Computed values

Compound & Symmetry & System & Functional & Remark & Result & measured \\
\hline
MgNiIn & Pnma & - & LDA & - & density of states within about 0.4 eV of the Fermi level 0.484 states/eV per atom & - \\
germanium dioxide(001) surface & C2/m & 6.0 Å film & PBEsol & - & ionization potential 8.4 eV & - \\
TiW8 & I4/mmm & (110) surface, 13.4 Å film & r2SCAN & - & mean distance to the nearest neighbour 2.703 Å; distance between the film's outermost nuclei 11.14 Å; shortest distance between two atoms 2.674 Å & - \\
ScHf2ZrN4 & P2/m & neutral zirconium vacancy defect, 32-atom cell & r2SCAN & - & density of states within about 0.4 eV of the Fermi level 0.227 states/eV per atom & - \\
La4Sn3 & I-43d & Sb substituting for Sn, 1 in 12 & PBEsol+D3(BJ) & doubtful: it includes the strain energy of another functional's geometry & substitution energy -0.9 eV & - \\
SrLaAs2O8 & I-4 & neutral strontium self-interstitial, 24-atom cell, from the pure elements & MACE-MPA-0 (machine-learned potential) & - & formation energy -4.4 eV & - \\
CePtIn(10-10) surface & P-62m & 6.5 Å film & HSE06 & - & calculated band gap 0.0 eV & bulk CePtIn (P-62m): band gap 0 eV (a metal, no gap) \\
Zr4PdAu & P4/mmm & - & HSE06 & doubtful: it includes the strain energy of another functional's geometry & formation energy -0.5 eV/atom & - \\